Calculated properties

PET-OMat-S (machine-learned potential) predicts that RhPt₇ in Fm3̄m has a V/N of 15.4 Å3/atom. OFR2 gives Ta₇Co in Pm3̄ a V/N of 17.1 Å3/atom. SevenNet-l3i5 (machine-learned potential) predicts that PtNi4 in I4/mmm has a Voigt–Reuss–Hill shear modulus of 77.59 GPa, a Hill-averaged Young's modulus of 209.3 GPa, a second-order elastic constant C11 of 363.2 GPa, a second-order elastic constant C12 of 152.3 GPa, a second-order elastic constant C13 of 203.5 GPa and a second-order elastic constant C33 of 252.1 GPa. r2SCAN-L gives tungsten digermanide in Pnma a computed bandgap energy of 0.00 eV. OFR2 gives Sn₃Mg₂Se₂Te₃ in Immm (-0.75% biaxial strain in the (001) plane) a computed Eg^dir of 0.525 eV. LDA predicts that PdIn₂F₅ in P4/mmm (+2% biaxial strain in the (001) plane) has a DOS within ~0.2 eV of EF of 0.070 states/eV per atom. PBEsol gives TiWS₃Se in P3m1 (remark: doubtful: it includes the strain energy of another functional's geometry) a formation enthalpy of -1.01 eV per atom. WC predicts that Pb₃CdSSe₃ in P4mm (+1% biaxial strain in the (001) plane) has an energy relative to the unstrained structure of 2.448 meV/atom and a direction-averaged in-plane stress σip (positive for tension) of 1.411 GPa. r2SCAN+D3(BJ) gives C₅H₈Te₃ in C2/c (at 6 GPa) an effective mass of electrons of 0.27 m₀. r²SCAN gives V₁₁Mo in Immm (-0.75% uniaxial strain along [010]) a longest V bond length in the first coordination shell of 3.052 Å and an average transverse strain of 0.261 %. r²SCAN gives ZrTe in I41md (remark: doubtful) a length of lattice vector c of 13.27 Å. HSE06 predicts that CsKCa₂Bi₂ in P4mm has a V/N of 43.8 Å3/atom. LDA (VWN) predicts that thallous selenide in P3̄m1 has a DOS within ~0.2 eV of EF of 0.070 states/eV per atom. MACE-MPA-0 (machine-learned potential) predicts that Mg₇S₂Te₅ in R3m has a lowest optical phonon frequency at Γ (imaginary shown as negative) of 21.77 cm⁻¹. rVV10 gives YBrClI in P1̄ (+0.5% uniaxial strain along [010]) an effective mass of electrons of 1.21 m₀. HSE06 predicts that Ti3MoRu3Co in P4mm (+3% biaxial strain in the (100) plane) (remark: doubtful) has a V/N of 14.7 Å3/atom. r2SCAN+D4 gives a two-dimensional (2D) nanosheet of cupric chloride (-2.4% uniaxial strain in its plane, at right angles to a shortest lattice vector) a largest atomic spin magnetic moment of 0.553 μ_B. r²SCAN predicts that Na₂Sn₂O₅ in C2/m has a formation enthalpy of -1.68 eV per atom. MS-B86bl gives As₂S₂Se in Immm a formation enthalpy of 0.08 eV per atom. PET-OMAD-S (machine-learned potential) gives ZrNb₅C₄ in P3m1 (remark: without LO-TO splitting) a top zone-centre optical mode of 641 cm⁻¹. vdW-DF-cx gives Ba₂Cu₂PSbF₂ in P4mm (on the lattice of Ba2Cu2AsSbF2) a computed bandgap energy of 0.00 eV. r²SCAN gives NbMnC in P6̄2m a DOS within ~0.2 eV of EF of 0.552 states/eV per atom. SevenNet-0 (machine-learned potential) predicts that Ta₅BSn₃ in P6₃/mcm (remark: without LO-TO splitting) has a top zone-centre optical mode of 393 cm⁻¹. r²SCAN gives Zn₂Hg₂STe₃ in P3m1 a B0 of 48 GPa. rVV10 gives HfPoSe₄ in P2/m a formation enthalpy of -0.65 eV per atom. MACE-MPA-0 (machine-learned potential) predicts that AuAg₄CuSn₄ in Pm (+1% biaxial strain in the (001) plane) has a V/N of 22.1 Å3/atom. HSE06 gives magnesium pyrovanadate in P1̄ (+3% biaxial strain in the (001) plane, other dimensions held) a computed Eg^dir of 4.633 eV, a mh* (harmonic average over directions) of 3.193 m₀, an energy relative to the unstrained structure of 12.91 meV/atom and a direction-averaged in-plane stress σip (positive for tension) of 5.053 GPa. PET-OMAD-S (machine-learned potential) predicts that Sr2SnSb2 in Immm has a Voigt–Reuss–Hill shear modulus of 22.42 GPa, a Hill-averaged Young's modulus of 56.69 GPa, a ν_VRH of 0.265, a vL (polycrystal) of 3.510 km s⁻¹, a transverse sound velocity vt of the polycrystalline aggregate of 1.986 km s⁻¹ and an elastic Debye temperature θD of 208.4 K. PET-OMAD-S (machine-learned potential) predicts that KAl₆ in Pm3̄m (remark: without LO-TO splitting) has a top zone-centre optical mode of 518 cm⁻¹. TASK gives Ga₃Al₄As₆Sb in Imm2 a computed bandgap energy of 1.73 eV. v2-sregTM predicts that La₂S₂Te in Immm has a computed Eg^dir of 2.355 eV. PBEsol gives TaMoCo₁₀ in R3̄ a formation enthalpy of 0.00 eV per atom.